Simulation summary

Compound  Space group  System  Functional  Conduction band minimum below the vacuum level [eV]
orthorhombic TaNbO₅(1 0 0) surface  Pmn2₁  3.9 Å slab  PBE+rVV10L  4.05